Computed values

monoclinic TaVO4 (tantalum vanadium oxide) in C2/m, T = 600 K by r2SCAN+U => cubic anharmonicity of the forces at classical thermal amplitudes as a percentage of the harmonic term 21, percentage share of four-phonon interactions in the scattering of heat-conducting phonons 8, wave-like tunneling share of κ_L in percent 8
triclinic Ba2Se3S in P1, T = 300 K by r2SCAN+rVV10 => cubic anharmonicity of the forces at classical thermal amplitudes as a percentage of the harmonic term 26, percentage share of four-phonon interactions in the scattering of heat-conducting phonons 10, wave-like tunneling share of κ_L in percent 6
tetragonal GaO (gallium(II) oxide) in P41212, T = 300 K by DFT (r2SCAN) => cubic anharmonicity of the forces at classical thermal amplitudes as a percentage of the harmonic term 16, percentage share of four-phonon interactions in the scattering of heat-conducting phonons 13, wave-like tunneling share of κ_L in percent 4
monoclinic Mn2VO5 (manganese vanadium oxide) in C2/c, T = 600 K by r2SCAN+U => cubic anharmonicity of the forces at classical thermal amplitudes as a percentage of the harmonic term 22, percentage share of four-phonon interactions in the scattering of heat-conducting phonons 20, wave-like tunneling share of κ_L in percent 39